First-principles data

Be2SiS4 (space group P-42m), temperature: 300 by r²SCAN+rVV10 => lattice thermal conductivity in its best direction at 300 K by the Boltzmann equation in r2SCAN 17.76 W/(m K), mean lattice thermal conductivity with one isotope of each element at 300 K by the Boltzmann equation in r2SCAN 17.10 W/(m K), share of the heat-carrying phonons' scattering that is by four-phonon collisions at 300 K by the Boltzmann equation in r2SCAN 6.2 %, free path beyond which half of the heat is carried at 300 K by the Boltzmann equation in r2SCAN 90.5 nm, lattice thermal conductivity along a at 300 K by the Boltzmann equation in r2SCAN 17.76 W/(m K), lattice thermal conductivity along b at 300 K by the Boltzmann equation in r2SCAN 17.76 W/(m K)
TmHf3B8 (space group P6/mmm) by r²SCAN (remark: 4f moments left out) => magnetic moment 0.00 μB/atom
NiPb2 (space group P42/mnm) by r²SCAN => volume 24.3 Å³/atom
RuO2F2 (space group Cmce) by HSE06+D3 => calculated least direct gap 2.87 eV, density 4.31 g/cm³, energy above competing phases 303 meV/atom
YAlTe2Cl2 (space group P2/c) by r²SCAN => formation energy -1.62 eV/atom
BaThIr4Ge4 (space group P4/mmm) by r²SCAN => density 12.13 g/cm³, cohesive energy 5.92 eV/atom, states at Fermi level 0.475 per eV per atom
ZrTiN2 (space group R-3m), spin-orbit: if heavy by r²SCAN with the coupling to phonons => Sommerfeld coefficient γ in r2SCAN, with any correction for spin-orbit coupling 6.59 mJ/(mol K²)
Ta5N6 (space group P63/mcm) by r²SCAN => shear modulus 181 GPa, Young's modulus 453 GPa
rhombohedral Lu6MoO12 by HSE06 => calculated band gap 3.41 eV
NiCuGaAl (space group F-43m), spin-orbit: if heavy by r²SCAN => resistivity at 300 K of a square wire 8 nm wide in r2SCAN, with any correction for spin-orbit coupling 18.3 μΩ cm
LaYZnGaGeAsO2 (space group R3m) by r²SCAN+rVV10 => energy above competing phases 76 meV/atom
B2O3-II, temperature: 300 by r²SCAN => lattice thermal conductivity along c at 300 K by the Boltzmann equation in r2SCAN 113.49 W/(m K) [experimental value: B2O3 (amorphous): thermal conductivity 0.58 W/(m K) (300 K)]
Zn2Ni3O8 (space group P63mc) by r²SCAN+U+rVV10 => volume 9.6 Å³/atom
TlNbI3Br2Cl(01-1) surface (space group P1) by r²SCAN+rVV10 => surface energy 0.15 J/m2
TaNbC2 (space group P63/mmc) by r²SCAN => density 11.09 g/cm³, energy above competing phases -12 meV/atom, cohesive energy 8.09 eV/atom, states at Fermi level 0.17 per eV per atom
Sc3Te2Se (space group R-3m) by r²SCAN, from the Fermi surface => mean plasma frequency 2.85 eV
WOF4(130) surface (space group I4/m) by r²SCAN+U+rVV10 => surface energy 0.11 J/m2
GdB3O6 (space group P-1) by HSE06, on the structure from r²SCAN => electronic permittivity 2.78
Na9CoGe6O18 (space group R3) by a learned potential, harmonic, on a structure that the potential relaxed and DFT didn't => lowest optical phonon at Γ (negative if imaginary) by a learned potential 46 cm⁻¹, highest phonon at Γ without the LO shift by a learned potential 918 cm⁻¹, lowest phonon among the waves that double the cell (negative if imaginary) by a learned potential -108 cm⁻¹, most imaginary phonon (negative, or 0 if there is none) by a learned potential -108 cm⁻¹, top of the phonon spectrum by a learned potential 943 cm⁻¹
SiSe (space group Cmc21) by HSE06, on the structure from r²SCAN+D4, of the electrons alone, at long wavelengths => birefringence in HSE06 0.046, refractive index in HSE06 3.527
Ta3V6WGe2 (space group P3m1) by PBEsol => calculated band gap 0.00 eV
YAsO4 (space group I41/a), temperature: 300 by Boltzmann equation in PET-MAD, on a structure that the potential relaxed and DFT didn't => mean lattice thermal conductivity at 300 K by the Boltzmann equation in a learned potential 11.67 W/(m K), lattice thermal conductivity in its best direction at 300 K by the Boltzmann equation in a learned potential 13.50 W/(m K), lattice thermal conductivity in its worst direction at 300 K by the Boltzmann equation in a learned potential 8.00 W/(m K), ratio of the best direction's lattice thermal conductivity to the worst's at 300 K by the Boltzmann equation in a learned potential 1.69, mean lattice thermal conductivity with one isotope of each element at 300 K by the Boltzmann equation in a learned potential 11.68 W/(m K), mean width of the phonons, as a share of their frequency, at 300 K by the Boltzmann equation in a learned potential 1.09 %
Bi4Rh4O13 (space group F-43m) by Meep, on r²SCAN => wire-grid extinction ratio at 248 nm 47.4 dB, wire-grid transmittance at 248 nm 41 %
NaSrGe2O6(221) surface (space group Fm-3m) by r²SCAN+rVV10 => surface energy 1.26 J/m2